Calculated properties

Au2Al2S2TeSe (P1)
functional: vdW-DF-cx
remark: doubtful: it includes the strain energy of another functional's geometry
enthalpy of formation: -0.52 eV/atom

GaPOS₃ (No. 1)
functional: r2SCAN
enthalpy of formation: -0.93 eV/atom

Hf₂Nb₃Pt (No. 166)
functional: WC
remark: doubtful: it includes the strain energy of another functional's geometry
enthalpy of formation: -0.35 eV/atom

Ti₄CdAg (No. 123)
functional: PBEsol
enthalpy of formation: -0.09 eV/atom

Be₂Hg₂STe₃ (No. 25)
functional: optB86b-vdW
enthalpy of formation: -0.24 eV/atom

Ti₄PtAg (No. 123)
functional: LDA
remark: doubtful: it includes the strain energy of another functional's geometry
enthalpy of formation: -0.36 eV/atom

Al₃Se₂S₂ (No. 12)
functional: PET-OMat-S (machine-learned potential)
enthalpy of formation: -0.79 eV/atom

V₂Co₃Ni (No. 65)
functional: WC
enthalpy of formation: -0.19 eV/atom

Pt₃AuAl₈ (No. 221)
functional: r2SCAN
enthalpy of formation: -0.86 eV/atom

Li2InCl3 (Immm)
functional: PBEsol
enthalpy of formation: -1.49 eV/atom

Ag₇Pt (No. 225)
functional: r2SCAN
enthalpy of formation: -0.03 eV/atom

Zr2TiGa (P4/mmm)
functional: r²SCAN+D3(BJ)-ATM
enthalpy of formation: -0.34 eV/atom

TiTaMo₂Ge₂ (No. 99)
functional: SevenNet-0 (machine-learned potential)
enthalpy of formation: -0.43 eV/atom

PbHg₂ZnS₄ (No. 25)
functional: r2SCAN
enthalpy of formation: -0.45 eV/atom

LaCoNiB₂ (No. 119)
functional: PBEsol
enthalpy of formation: -0.46 eV/atom

AgAlSeTe (I212121)
functional: PET-MAD-S 1.6 (machine-learned potential)
enthalpy of formation: -0.58 eV/atom